Calculated properties

compound; system; functional; remark; nuclear quadrupole coupling constant C_Q of ⁶⁷Zn [MHz]
InGaZnO4 (amorphous, low density, 5.24 g/cm³); "Zn atom (bonded to 3 O and 1 H; to 4 O without the defect; 1.65 Å from the defect) at an O vacancy holding one H (charge -1; as H on metal; the missing O was bonded to 1 Ga and 2 Zn; nearest metals Zn at 1.6 Å, Ga at 1.7 Å, Zn at 2.1 Å, Zn at 2.8 Å and Zn at 3.7 Å)"; HSE06 on r²SCAN geometries; "such values missed their lab check; a learned potential made the glass; it may ionize in a larger cell; metals trap two of the electrons, and in HSE06 such forms are almost never as stable as charge +1"; -26.5